## PbSbO2I (Cmcm), (100) surface, 11.5 Å film
hybrid DFT (HSE06) results
ionization energy: 6.7 eV

## CdAt₂ (R-3m), ultrathin sheet, 4 layers
rVV10 results
ionization energy: 5.8 eV